Simulation summary

Q: What does HSE06 give for the (001) surface of CsAuSe3 in C2/c (14.1 Å film)?
A: The calculated direct band gap is 2.467 eV.

Q: What does r2SCAN give for the (11-20) surface of FrScSe2 in P63/mmc (6.0 Å film)?
A: The calculated direct band gap is 1.473 eV.

Task: estimate the HSEsol result for a (100) slab of BiSrLi in Pnma, no. 62 (d_slab = 16.2 Å) (remark: doubtful: the cells may differ in a second way, such as a distortion that only some of them made, so their differences needn't come from the stated change).
Answer: calculated direct band gap 0.912 eV

Q: What does LAK give for the (100) surface of Rb2AgAuH6 in I4/mmm (8.7 Å film)?
A: The calculated direct band gap is 3.137 eV.

Q: What does PBEsol give for a (010) slab of In5AsSb4 in Cm, no. 8 (d_slab = 4.6 Å)?
A: The calculated direct band gap is 1.366 eV.

Task: estimate the HISS+SOC result for a (110) film of Ba2CaTeO6 (about 12 Å thick).
Answer: calculated direct band gap 4.604 eV

Q: What does HSE06 give for a (010) slab of SnGe4C in Cm, no. 8 (d_slab = 7.6 Å)?
A: The calculated direct band gap is 0.771 eV.

Q: What does HSE06 give for the (100) surface of CsGaH4 in Pnma (9.9 Å film) (remark: doubtful: the cells may differ in a second way, such as a distortion that only some of them made, so their differences needn't come from the stated change)?
A: The calculated direct band gap is 5.790 eV.